Calculated properties

splitting of the silicon model compound Si(SiH3)(OH)2-SiH3 at the Si-Si bond by HCl in water, 3 further explicit waters, etchant at 1 mol/L, its parts already together, direct path with no adduct | r2SCAN-D4/SMD//B3LYP-D4 (remark: this method missed its lab check) | ΔGRC relative to isolated reactants (T = 25 °C) 6.4 kJ/mol | Gibbs energy at 25 °C of the activated complex (forming Si···Cl, breaking Si···Si, transfer of 3 H) minus that of the isolated reactants 110.4 kJ/mol | Gibbs energy ΔG of the post-reactive complex relative to the reactants at infinite separation (25 °C) -64.9 kJ/mol
bare C54-TiSi2(001), MoO2Cl2 adsorbed on a full inhibitor layer of ethanol (bound by EtOH → C2H5O* + H*; 5.1 per nm²), 1.57 nm² cell | r2SCAN+rVV10 (remark: not checked against measurements; it binds more strongly between the inhibitors; the slab has a lower form) | adsorption energy of the intact molecule, negative when bound -0.56 eV